β-trisilicon tetranitride, C–C defect pair (CSi–CSi), charge state -4, C1 symmetry, close to Cs | PBEsol at r²SCAN's lattice (remark: the structure may be metastable in r2SCAN; further local modes may be missing) | bond length C-N (the shortest at the defect): 1.198 Å | bond length C-C (at the defect): 1.319 Å